First-principles data

Sc2SSeTe, 2D sheet by HSE03 => theoretical smallest direct gap 2.104 eV
Zn3S2Se (Cm), Cm order by DFT-LDA => theoretical bandgap 1.71 eV